* NbAsO₄ (Pna2₁): r²SCAN G-modulus 43 GPa, modulus of elasticity 105 GPa
* Os₂B (P6₃/mmc): GGA-PBEsol bulk modulus 387 GPa
* Ag3Au3Ge10P12 (R3m): r2SCAN+rVV10 atomic volume 19.4 Å³ per atom
* Ti₃ScN₃ (Pm3̄m): r²SCAN D_calc 4.81 g cm⁻³, E_compound − E_competing phases 131 meV atom⁻¹, electronic density of states at the Fermi level N(EF) 0.64 per eV per atom